First-principles data

Task: estimate the PBEsol result for trigonal NaIrS₂ [P3̄m1].
Answer: lowest zone-centre optic mode frequency (negative when imaginary) 116.7 cm-1

Q: What does MACE-MPA-0 (machine-learned potential) give for rhombohedral bismuth ferrite [R3c]?
A: The lowest zone-centre optic mode frequency (negative when imaginary) is 82.23 cm-1.

Q: What does HSE12s give for hexagonal Sc₂AlO [P6₃/mmc]?
A: The lowest zone-centre optic mode frequency (negative when imaginary) is 99.39 cm-1.

Q: What does MEAM (force field) give for 27R-silicon carbide [R3m]?
A: The lowest zone-centre optic mode frequency (negative when imaginary) is 82.15 cm-1.

Q: What does PET-MAD-S 1.6 (machine-learned potential) give for orthorhombic HfNb₂ [Cmcm]?
A: The lowest zone-centre optic mode frequency (negative when imaginary) is 62.30 cm-1.

Task: estimate the PBEsol result for InAl3SbAs3 [Pm] (on the lattice of InGa3SbAs3).
Answer: lowest zone-centre optic mode frequency (negative when imaginary) 44.39 cm-1

Q: What does MACE-MPA-0 (machine-learned potential) give for orthorhombic HfTi₂O [Cmmm]?
A: The lowest zone-centre optic mode frequency (negative when imaginary) is 102.1 cm-1.

Q: What does PET-MAD-S 1.6 (machine-learned potential) give for orthorhombic B₄PAsSb₂ [Pmm2] (at p = 6 GPa)?
A: The lowest zone-centre optic mode frequency (negative when imaginary) is 113.0 cm-1.